Simulation summary

1. InAu3Cu3Ag [#187]: r²SCAN cell volume per atom 15.9 Å3/atom
2. K5CuO2Te [P4/mmm]: r²SCAN bulk modulus K 25 GPa
3. Cs3TaSe4 [I-42m]: GAM cell volume per atom 52.9 Å3/atom
4. Fe3Cr5 [#65]: LDA (VWN) magnetic moment per atom 0.62 μ_B/atom
5. Sn3SSeTe [#44]: PBEsol cell volume per atom 27.0 Å3/atom
6. PdO2F2 [#2], at 2 gigapascals: HSE06+D3 computed E_g 2.31 eV
7. Ni6Rh3V2Ta [#12], +3% (100) biaxial strain: r²SCAN d_max from Ta to its first coordination shell 2.677 Å, out-of-plane strain ε_⊥ for the (100) orientation -2.102 %
8. Pt2TaMg [#225]: vdW-DF3-opt2 computed E_g 0.00 eV